First-principles data

When BeSiN2 (P-42c) is calculated with r2SCAN+rVV10, the shear modulus is 191 GPa and the elastic modulus is 455 GPa.